According to PET-OMat-S+D3(BJ) (machine-learned potential), beta-Si3N4 [P63/m] (+1% biaxial strain in the (0001) plane) has an E_strained − E_unstrained of 3.519 meV atom⁻¹ and a mean biaxial stress (tension positive) of 5.339 GPa. According to PW91, MgZnSi2N4 [Pc] (+5.4% shear strain between [010] and [001]) (remark: doubtful: it includes the strain energy of another functional's geometry) has an E_strained − E_unstrained of 10.82 meV atom⁻¹. At the PBE+D3(BJ) level, hafnium pentatelluride [#63] (-1% equibiaxial strain in (010)) shows an E_strained − E_unstrained of 2.507 meV atom⁻¹ and a mean biaxial stress (tension positive) of -1.084 GPa. According to r2SCAN, a sheet of BSb (+1% biaxial strain in its plane) has an E_strained − E_unstrained of 4.429 meV atom⁻¹ and an avg. in-plane σ2D (tension > 0) of 1.294 N/m. According to PBEsol, Tl2SnCl6 [Fm-3m] (-3.6% biaxial strain in the (001) plane, other dimensions held) has an E_strained − E_unstrained of 10.54 meV atom⁻¹ and a mean biaxial stress (tension positive) of -1.994 GPa. At the PET-OMAD-S (machine-learned potential) level, AuCuSn2 intermetallic [#164] (uniaxially strained by +1.5% along [0001]) shows an E_strained − E_unstrained of 1.599 meV atom⁻¹ and an applied uniaxial stress (σ > 0 for tension) of 1.610 GPa. At the PET-OMAD-S (machine-learned potential) level, KSrHfBiO6 [#216] (+1.5% equibiaxial strain in (001)) shows an E_strained − E_unstrained of 6.293 meV atom⁻¹ and a mean biaxial stress (tension positive) of 4.664 GPa. According to GFN1-xTB (tight binding), GeSi3 [#156] ((0001) in-plane biaxial strain of +2.4%, no out-of-plane cell relaxation) has an E_strained − E_unstrained of 14.48 meV atom⁻¹ and a mean biaxial stress (tension positive) of 3.946 GPa. At the MACE-MPA-0 (machine-learned potential) level, a sheet of GeBiSbS4 (+2% biaxial strain in its plane) shows an E_strained − E_unstrained of 5.044 meV atom⁻¹ and an avg. in-plane σ2D (tension > 0) of 2.012 N/m. According to PBEsol, CsCaI2Br [#47] (+2% equibiaxial strain in (001)) has an E_strained − E_unstrained of 3.544 meV atom⁻¹ and a mean biaxial stress (tension positive) of 0.697 GPa. At the PET-OMat-S (machine-learned potential) level, PdMnSbBi [#156] (-0.75% equibiaxial strain in (0001)) shows an E_strained − E_unstrained of 0.628 meV atom⁻¹ and a mean biaxial stress (tension positive) of -0.606 GPa. At the PBEsol level, HfN [P63/mmc] (+3% biaxial strain in the (0001) plane) shows an E_strained − E_unstrained of 38.93 meV atom⁻¹ and a mean biaxial stress (tension positive) of 17.72 GPa. According to PET-OMat-S (machine-learned potential), Rb4Au7Sn2 intermetallic [#166] (ε = +1.5% along [0001], all other strain components zero) has an E_strained − E_unstrained of 1.237 meV atom⁻¹ and an applied uniaxial stress (σ > 0 for tension) of 0.816 GPa. At the PET-OMAD-S+D3(BJ) (machine-learned potential) level, a two-dimensional crystal of MgZnAsCl (in-plane strain: -0.5%, biaxial) shows an E_strained − E_unstrained of 0.468 meV atom⁻¹ and an avg. in-plane σ2D (tension > 0) of -0.450 N/m. At the PET-OMAD-S (machine-learned potential) level, tantalum pentoxide [#65] (uniaxially strained by +2% along [010]) shows an E_strained − E_unstrained of 4.204 meV atom⁻¹ and an applied uniaxial stress (σ > 0 for tension) of 4.875 GPa. According to GFN1-xTB (tight binding), SnSiGe2 [I-42d] (+3% biaxial strain in the (001) plane) has an E_strained − E_unstrained of 13.06 meV atom⁻¹ and a mean biaxial stress (tension positive) of 2.677 GPa. According to PET-OMAD-S (machine-learned potential), AlB2P2As [#44] (ε = -3% along [010], all other strain components zero) has an E_strained − E_unstrained of 9.562 meV atom⁻¹ and an applied uniaxial stress (σ > 0 for tension) of -6.999 GPa. According to PET-OMAD-S (machine-learned potential), AgCu2Ge [Pm] (-1.5% uniaxial strain along [010]) has an E_strained − E_unstrained of 0.746 meV atom⁻¹ and an applied uniaxial stress (σ > 0 for tension) of -1.165 GPa. At the PET-OMat-S+D3(BJ) (machine-learned potential) level, tungsten molybdenum selenide (W3MoSe8) [#25] (ε = +3.6% along [010], all other strain components zero) shows an E_strained − E_unstrained of 3.924 meV atom⁻¹ and an applied uniaxial stress (σ > 0 for tension) of 1.581 GPa. According to PBE, Sr4Bi3 [I-43d] (+1.2% shear strain between [110] and [001]) has an E_strained − E_unstrained of 0.153 meV atom⁻¹ and a σ_shear of 0.119 GPa. At the GFN1-xTB (tight binding) level, InAl3P4 [P3m1] (+3% biaxial strain in the (11-20) plane, other dimensions held) shows an E_strained − E_unstrained of 19.84 meV atom⁻¹ and a mean biaxial stress (tension positive) of 4.365 GPa. According to MACE-MPA-0 (machine-learned potential), niobium titanium carbide (NbTi3C4) [#166] (-2% equibiaxial strain in (0001)) has an E_strained − E_unstrained of 15.42 meV atom⁻¹ and a mean biaxial stress (tension positive) of -12.18 GPa. At the LDA level, cubic cesium lead bromide ((001) in-plane biaxial strain of +1.5%, no out-of-plane cell relaxation) (remark: doubtful) shows an E_strained − E_unstrained of 3.335 meV atom⁻¹. At the PBE level, ScNbN2O [Cmmm] (+1% uniaxial strain along [010]) shows an E_strained − E_unstrained of 0.766 meV atom⁻¹ and an applied uniaxial stress (σ > 0 for tension) of 1.565 GPa. According to SevenNet-l3i5+D3(BJ) (machine-learned potential), GeSi3O8 [#5] (uniaxially strained by +2.4% along [010]) has an E_strained − E_unstrained of 1.259 meV atom⁻¹ and an applied uniaxial stress (σ > 0 for tension) of 1.201 GPa. At the MACE-MPA-0 (machine-learned potential) level, GaAl intermetallic [#12] (+2% equibiaxial strain in (001)) shows an E_strained − E_unstrained of 2.849 meV atom⁻¹ and a mean biaxial stress (tension positive) of 1.261 GPa. According to PBEsol, GeSiO4 [#65] (sheared by +4.5% between the [010] and [100] axes) has an E_strained − E_unstrained of 3.766 meV atom⁻¹ and a σ_shear of 3.242 GPa. According to PBEsol, TlBiSeTe [R3m] (-3% biaxial strain in the (0001) plane) has an E_strained − E_unstrained of 10.89 meV atom⁻¹ and a mean biaxial stress (tension positive) of -1.857 GPa. According to r2SCAN+rVV10, SnGeSTe [#160] (sheared by +1.12% between the [1-100] and [0001] axes) has an E_strained − E_unstrained of 0.355 meV atom⁻¹ and a σ_shear of 0.384 GPa. At the CHGNet 0.3.0 (machine-learned potential) level, strontium titanate [#194] (+3.6% equibiaxial strain in (0001)) shows an E_strained − E_unstrained of 24.37 meV atom⁻¹ and a mean biaxial stress (tension positive) of 8.371 GPa. At the LAK level, lithium indium oxide [#166] (uniaxially strained by +1.5% along [0001]) shows an E_strained − E_unstrained of 0.808 meV atom⁻¹ and an applied uniaxial stress (σ > 0 for tension) of 1.774 GPa. According to PET-OMat-S+D3(BJ) (machine-learned potential), HfZr2TiO8 [P-42m] (+1.5% biaxial strain in the (001) plane) has an E_strained − E_unstrained of 5.941 meV atom⁻¹ and a mean biaxial stress (tension positive) of 5.678 GPa.